Computed values

hydroxylated monoclinic HfO2(-111) slab carrying 2.3 terminal OH groups, 2.3 bridging OH groups and 2.3 H2O molecules per square nanometer of surface, surface Hf atom (bonded to 6 O, and to F of the adsorbate; 1.9 Å below the adsorbate-free surface's top heavy atom; one of 2 alike) beside reacted NF3 (split into FNO (with O from the slab, with no bond to the surface) and 2 × F (on Hf)), coverage 0.76 per nm² | HSE06 ΔSCF on r²SCAN+rVV10 geometries (remark: its lab check passed, but had no case like this; other products may be lower; less sure for a transition metal in a compound) | ΔEB(Hf 4f7/2) relative to the substrate line: 0.15 eV